First-principles data

At the r2SCAN on r2SCAN+rVV10 geometries level, a surface Rh atom (bonded to 9 Rh, and to Cl of the adsorbate; 0.1 Å above the adsorbate-free surface's top heavy atom) beside intact adsorbed HCl on pristine Rh(111) (coverage 1.01 × 10¹⁴ cm⁻²) (remark: at best metastable, as a reacted form is lower) shows an initial-state Bader charge of Rh (no core hole) of 0.03 e and a Bader charge on Rh in the core-hole state, including the charge of the hole of -0.08 e.